Computed values

r2SCAN run on La3Ag2Au [P4/mmm] finished: formation energy = -0.45 eV per atom